Calculated properties

With PET-OMAD-S+D3(BJ) (machine-learned potential), we obtain for ordered Bi2Te0.75S2.25 (space group Pm) an average volume per atom of 25 Å3/atom. With DFT-r2SCAN, we obtain for C54 TiSi2 (space group Fddd) (+1.2% [001] uniaxial strain) an electron-phonon mass enhancement parameter λ of 0.301 and an electron mean free path λ (300 K) of 11.59 nm. Calculations on BSe (space group R-3m) (-0.8% biaxial strain in the (0001) plane) with r2SCAN+D3(BJ) (remark: without LO-TO splitting) yield a maximum zone-center phonon frequency (no LO-TO splitting) of 1046 cm⁻¹. With DFT-r2SCAN, we obtain for GaSn intermetallic (space group P-6m2) a ρ × λ parallel to the c axis of 6.023 10⁻¹⁶ Ω m². With DFT-r2SCAN, we obtain for Lu8Si5C (space group I-4) an average volume per atom of 21 Å3/atom. With PET-OMat-S (machine-learned potential), we obtain for Al3PAs2 (space group Imm2) (biaxial ε_∥ = -1.5%, (001) plane) an average volume per atom of 22 Å3/atom. Calculations on CsNO3 (space group R32) with DFT (LDA) yield a c44 of 0.00 GPa. Calculations on the calcium copper silicide CaCu3Si (space group I4mm) with DFT-PBEsol yield a c33 of 117.5 GPa, a c44 of 31.89 GPa, a direction-averaged ω_p of 5.638 eV, an intraband plasma energy for polarisation parallel to the basal plane of 5.473 eV, a Drude plasma energy ħω_p along the c axis of 5.956 eV and a direction-averaged ρλ of 11.22 10⁻¹⁶ Ω m².